Computed values

BEEF-vdW gives Zn₃CuNb₂(101̄0) surface (#194) (slab thickness = 8.7 Å) a vacuum work function of 4.02 eV. r²SCAN predicts that Al₃CuIr₂Ru₂(101̄0) surface (#166) (slab thickness = 4.9 Å) has a calculated energy gap of 0.00 eV. SCAN+rVV10 predicts that Pt(Ir) in Ga₄IrRu₂Sr (#166) (1/4 substitution) has a N(E) within ~0.4 eV of EF of 0.480 states/eV per atom. r2SCAN+SOC predicts that the (110) surface of CdSnBi2 (I-42d) (9.5 Å film) has a vacuum work function of 4.13 eV. r²SCAN predicts that Sn₂NiRuTa₂(110) surface (#122) (slab thickness = 6.4 Å) has an average distance from each atom to its closest neighbor of 2.546 Å, a vertical distance between the film's topmost and bottommost nuclei of 4.786 Å and a closest atom–atom distance of 2.486 Å. r²SCAN predicts that Va(Sb)[0] (7-fold site) in HfLa₃Sb₅ (#193) (supercell of 36 atoms) has an average outward displacement of the defect's nearest neighbors of 0.107 Å and a maximum atomic displacement in the host lattice of 0.170 Å. PBEsol+DMFT predicts that Al₄FeV₃Mn₈ (#221) has a max. long-lived d moment (PM state) of 1.956 μ_B and a highest instantaneous on-site magnetic moment of the d electrons of 2.372 μ_B. r²SCAN predicts that Bi substituting for Cu in Cu2HgSiSe4 (Pmn21) (1 in 8) has a substitution energy E_sub of 2.18 eV. GGA-PBEsol predicts that CdMgSSe(112̄0) surface (#156) (slab thickness = 10.4 Å) has an electron affinity χ of 4.00 eV. HSE predicts that Bi(Si) in chalcopyrite magnesium silicon diphosphide (1/10 substitution) has a calculated max. energy gap near EF of 1.024 eV, a calculated energy gap between occupied and unoccupied states of 0.421 eV, a total spin magnetic moment of the cell of 1 μ_B and a maximum local spin moment of 0.112 μ_B. Experimentally, undoped MgSiP2 (chalcopyrite, I-42d) has a band gap of 2.03 eV. GGA-PBEsol predicts that Re(Lu) in fergusonite lutetium orthotantalate (#15) (x_Re = 25%) (remark: doubtful: the result may have an error that comes from the set-up or the analysis) has a maximum local spin moment of 1.145 μ_B. GGA-PBEsol predicts that Ru(Co) (next to 10 Co and 2 Nb) in Co₅Nb (#15) (1/30 substitution) has an a-axis lattice constant of 7.614 Å, a b-axis length of 4.394 Å, a unit cell dimension c of 8.587 Å, a mean dopant–neighbour distance over the 12 closest atoms of 2.558 Å and a change in average atomic volume of 0.774 %. GGA-PBEsol predicts that Pb₂MgS₂Se (#156) has a formation energy of -0.79 eV atom⁻¹. r²SCAN predicts that a neutral Zn vacancy (site 2 of 3) in MgZn3O4 (Cc) (32-atom cell) has a total spin magnetic moment of the cell of 2 μ_B and a maximum local spin moment of 0.414 μ_B. MACE-MPA-0 (machine-learned potential) gives Ni₂PtTe₃Se₂S (#1) (remark: doubtful: it includes the strain energy of another functional's geometry) a formation energy of -0.27 eV atom⁻¹. HSE gives Ti₆NO₂(112̄0) surface (#162) (slab thickness = 10.2 Å) a vacuum work function of 3.53 eV.